WCrSi4 in Cmmm | PET-OMat-S (machine-learned potential) | bulk modulus: 207 GPa
MgZnO2 in P-4m2 | rigid-ion Morse (force field) | bulk modulus: 136 GPa
CuRu$_{3}$ in Pm-3m | PET-OMat-S (machine-learned potential) | bulk modulus: 246 GPa
Al$_{2}$Ga$_{2}$O$_{8}$Si in Cm | SevenNet-0+D3(BJ) (machine-learned potential) | bulk modulus: 170 GPa
Ga$_{4}$Ni$_{3}$ in C2/m | PET-OMat-S (machine-learned potential) | bulk modulus: 100 GPa
Hg$_{2}$Te$_{3}$Zn in Imm2 | PBE | bulk modulus: 38 GPa
La$_{2}$O$_{6}$ScY in Pm | MACE-MPA-0 (machine-learned potential) | bulk modulus: 79 GPa
Mg2CdZn3O6 in P31m | PBE | bulk modulus: 116 GPa
Ir$_{2}$MoSi$_{2}$Zr in Pmn2$_{1}$ | MACE-MPA-0 (machine-learned potential) | bulk modulus: 228 GPa
MgMnMo$_{2}$N$_{4}$ in P-3m1 | PBEsol | bulk modulus: 282 GPa
MgO$_{6}$Sn$_{2}$Zn in R3 | MACE-MPA-0 (machine-learned potential) | bulk modulus: 147 GPa
Al5PAs4 in R3m | PET-OMat-S (machine-learned potential) | bulk modulus: 70 GPa
ScCu2InO4 in C2/m | PBEsol | bulk modulus: 139 GPa
KO$_{6}$RbW$_{2}$ in Fm-3m | PET-OMAD-S (machine-learned potential) | bulk modulus: 207 GPa
Ba2MnO3 in C2/c | PBE (remark: not the ground state) | bulk modulus: 69 GPa
GePt$_{2}$Si in P4mm | MACE-MPA-0 (machine-learned potential) | bulk modulus: 179 GPa
Y2ScAl3N6 in C2/m | PET-MAD-S 1.6 (machine-learned potential) | bulk modulus: 191 GPa
Ca$_{2}$O$_{8}$Pt$_{3}$ in R-3m | PBE | bulk modulus: 119 GPa
AsGa$_{2}$In$_{2}$N$_{3}$ in Pm | PET-MAD-S 1.6 (machine-learned potential) | bulk modulus: 119 GPa
ordered InAl0.5Ga0.5S3 in R3 | PBEsol | bulk modulus: 91 GPa
rock-salt YS in Fm-3m | PBE | bulk modulus: 95 GPa [lab value: bulk modulus 96.95 GPa]
Cd10Hg2SeSTe10 in P1 | Stillinger-Weber (force field) | bulk modulus: 45 GPa
Ni2SSe in P-6m2 | PBEsol | bulk modulus: 148 GPa
CGeSi$_{2}$ in I2$_{1}$2$_{1}$2$_{1}$ | GFN1-xTB (tight binding) | bulk modulus: 118 GPa